Calculated properties

Compound & Symmetry & System & Theory & Remark & Δρ$_{⊥}$/ρ$_{0}$ (orbital, averaged over three axes, Bλ = 100 T·nm) [%] & Δρ$_{⊥}$/ρ$_{0}$ (orbital, averaged over three axes, Bλ = 1000 T·nm) [%] & Longitudinal orbital MR (three-axis average, field × mean free path = 100 T nm) [%] & Longitudinal orbital MR (three-axis average, field × mean free path = 1000 T nm) [%] \\
\hline
SrIrGe$_{3}$ & I4mm, #107 & r2SCAN-optimized geometry & HSE06 + Boltzmann transport with a constant mean free path & not checked against measurements & 0.68 & 28 & 0.20 & 8.4 \\
NbNiTe$_{5}$ & Cmcm, #63 & relaxed using the r2SCAN functional, a the shortest axis and c the longest & r2SCAN + Boltzmann transport with a constant mean free path & not checked against measurements; without dispersion, so weakly bound layers or chains may lie too far apart & 2.7 & 68 & 0.86 & 11 \\
cementite-type Pd$_{3}$Si & - & r²SCAN meta-GGA geometry, axes labelled b, a, c from longest to shortest & PBEsol + Boltzmann transport with a constant mean free path & not checked against measurements & 3.0 & 79 & 1.7 & 28 \\
ScOsGe & P$\bar{6}$2m, #189 & r2SCAN-optimized geometry & PBEsol + Boltzmann transport with a constant mean free path & not checked against measurements & 0.96 & 48 & 0.61 & 26 \\
Sc$_{4}$NCl$_{6}$ & Pbam, #55 & r²SCAN meta-GGA geometry, axes labelled b, a, c from longest to shortest & LAK + Boltzmann transport with a constant mean free path & not checked against measurements & 1.0 & 39 & 1.2 & 50 \\
HfMo$_{2}$ & P6$_{3}$/mmc, #194 & r2SCAN-optimized geometry & PBEsol + Boltzmann transport with a constant mean free path & not checked against measurements & 1.9 & 45 & 0.58 & 7.3 \\
Sc$_{2}$Rh$_{5}$GaB$_{2}$ & P4/mbm, #127 & r2SCAN-optimized geometry & r2SCAN + SOC + Boltzmann transport with a constant mean free path & not checked against measurements & 3.8 & 95 & 1.6 & 30 \\
RhSn4 & I41/acd & r2SCAN structure & PBEsol + Boltzmann transport with a constant mean free path & not checked against measurements & 8.1 & 120 & 3.3 & 37 \\